{"formula": "Cs3 Ge2 Pb2 Rb1", "sg": "C2", "xc": "r²SCAN+rVV10", "density [g/cm³]": 5.05, "energy above competing phases [meV/atom]": 28, "cohesive energy [eV/atom]": 2.52}
{"formula": "In1 Na1 Te2", "sg": "I-42d", "xc": "r²SCAN", "density [g/cm³]": 4.25, "energy above competing phases [meV/atom]": -15, "cohesive energy [eV/atom]": 2.76}
{"formula": "Cd1 Hg1 I4", "sg": "P-4m2", "xc": "r²SCAN", "density [g/cm³]": 5.26, "energy above competing phases [meV/atom]": 2, "cohesive energy [eV/atom]": 1.64}
{"formula": "TlLaIn4I4Br4", "sg": "I-4", "xc": "r²SCAN", "density [g/cm³]": 5.08, "energy above competing phases [meV/atom]": 65, "cohesive energy [eV/atom]": 2.91}
{"formula": "Nb3 Ni1 O13 Pb3 Sb1", "sg": "Cc", "xc": "r²SCAN", "density [g/cm³]": 7.22, "cohesive energy [eV/atom]": 5.56}
{"formula": "Al2 Bi1 Mg1 Sb1 Te1", "sg": "P3m1", "xc": "r²SCAN+rVV10", "density [g/cm³]": 4.74, "energy above competing phases [meV/atom]": 46, "cohesive energy [eV/atom]": 3.24}
{"formula": "Bi1 F4 Sr3", "sg": "P4/mmm", "xc": "r²SCAN", "density [g/cm³]": 5.43, "energy above competing phases [meV/atom]": -1, "cohesive energy [eV/atom]": 4.83, "states at Fermi level [per eV per atom]": 0.09}
{"formula": "Bi4 Sb6 Sr11", "sg": "I4/mmm", "xc": "r²SCAN+rVV10", "density [g/cm³]": 5.76, "energy above competing phases [meV/atom]": 35, "cohesive energy [eV/atom]": 3.42, "states at Fermi level [per eV per atom]": 0.22}
{"formula": "Al6 Co5 Fe5 Si4", "sg": "P4/m", "xc": "r²SCAN", "density [g/cm³]": 6.51, "energy above competing phases [meV/atom]": 4, "cohesive energy [eV/atom]": 4.77, "states at Fermi level [per eV per atom]": 0.16}
{"formula": "AgO2", "sg": "P-3m1", "xc": "r²SCAN+rVV10", "density [g/cm³]": 6.83, "energy above competing phases [meV/atom]": 459, "cohesive energy [eV/atom]": 2.64, "states at Fermi level [per eV per atom]": 0.41}
{"formula": "I3 Nb1 S1", "sg": "C2", "xc": "r²SCAN+rVV10", "density [g/cm³]": 4.74, "energy above competing phases [meV/atom]": 58, "cohesive energy [eV/atom]": 3.48}
{"formula": "HfGaSb", "sg": "Fdd2", "xc": "r²SCAN+rVV10", "density [g/cm³]": 10.34, "energy above competing phases [meV/atom]": 86, "cohesive energy [eV/atom]": 4.63, "states at Fermi level [per eV per atom]": 0.30}
{"formula": "Sr2SnO4", "sg": "Pbam", "xc": "r²SCAN", "density [g/cm³]": 5.73, "energy above competing phases [meV/atom]": 35, "cohesive energy [eV/atom]": 5.19}
{"formula": "F1 In1 O3 Te1", "sg": "P21/c", "xc": "r²SCAN", "density [g/cm³]": 5.77, "energy above competing phases [meV/atom]": -17, "cohesive energy [eV/atom]": 4.06}
{"formula": "Si2 Sn1 Th5", "sg": "I4/mcm", "xc": "r²SCAN", "density [g/cm³]": 9.90, "cohesive energy [eV/atom]": 5.87, "states at Fermi level [per eV per atom]": 0.843}
{"formula": "CsPbSb", "sg": "P63mc", "xc": "r²SCAN+rVV10", "density [g/cm³]": 6.02, "energy above competing phases [meV/atom]": 17, "cohesive energy [eV/atom]": 2.67}